Calculated properties

Crystal  Symmetry  Theory  Remark  Result
intermetallic BaSr₆Ca  Pm-3  DFT-r2SCAN  -  volume 56 Å³/atom
intermetallic MnRh₄ZnGa₂  P4/mmm  DFT-r2SCAN  metallic, and in good metals electrons carry most of the heat  bulk over shear modulus 2.23; longitudinal sound speed 5.61 km/s; transverse sound speed 2.97 km/s; mean sound speed 3.32 km/s; Debye temperature 416 K; minimum lattice thermal conductivity 1.1 W/(m K)